Simulation summary

Zr6Ru5Pd (Immm, #71), (001) slab, 6.9 Å slab; WC; DOS within ~0.2 eV of EF: 0.784 states/eV per atom
Au2Ag3 (Immm, #71), (010) slab, 8.2 Å slab; WC (remark: doubtful); DOS within ~0.2 eV of EF: 0.265 states/eV per atom
VCr7 (I4/mmm, #139), (100) slab, 8.0 Å slab; HSE06; DOS within ~0.2 eV of EF: 0.618 states/eV per atom
Nb2VC2 (C2/m, #12); PBEsol; DOS within ~0.2 eV of EF: 0.470 states/eV per atom; arithmetic mean of the Voigt and Reuss shear moduli: 139.8 GPa; Young's modulus (Voigt–Reuss–Hill average): 351.2 GPa; Poisson's ratio νH in the Hill approximation: 0.256; longitudinal wave velocity of the polycrystalline aggregate: 7.674 km s⁻¹; polycrystalline shear wave velocity: 4.394 km s⁻¹
La4Y4Sc (I4/mmm, #139), (100) slab, 10.6 Å slab; r2SCAN; DOS within ~0.2 eV of EF: 1.772 states/eV per atom
Ti2W2C3 (C2/m, #12), (001) slab, 10.3 Å slab; SOGGA; DOS within ~0.2 eV of EF: 0.505 states/eV per atom
VIr2 (I41/amd, #141), (001) slab, 17.3 Å slab; optB88-vdW; DOS within ~0.2 eV of EF: 1.024 states/eV per atom; spin polarization around the Fermi energy: 11.83 %; largest local spin magnetic moment μ_spin: 0.332 μB
Y2RhNiAl (Imm2, #44), (100) slab, 6.2 Å slab; r2SCAN; DOS within ~0.2 eV of EF: 0.645 states/eV per atom
ordered ScAs0.5Sb0.5 (R-3m, #166); OFR2; DOS within ~0.2 eV of EF: 0.165 states/eV per atom; mean magnitude of the group velocity on the Fermi surface: 6.352 10⁵ m/s
LaY3In2 (Pmc21, #26), (110) slab, 4.7 Å slab; PBEsol; DOS within ~0.2 eV of EF: 1.328 states/eV per atom
Pd5SnSe2 (I4/mmm, #139); r²SCAN+D3(BJ); DOS within ~0.2 eV of EF: 0.405 states/eV per atom
Nb3Ru4Cu (I4/mmm, #139), (100) slab, 6.6 Å slab; r²SCAN+rVV10+SOC; DOS within ~0.2 eV of EF: 0.936 states/eV per atom